* PdCoGe (P-62m): r2SCAN (remark: not the ground state) unit-cell edge length a 6.882 Å, lattice parameter c 3.034 Å
* Nb8Mn5Fe3 (Pm-3m): PBEsol+SOC total magnetic moment per atom 0.16 μB/atom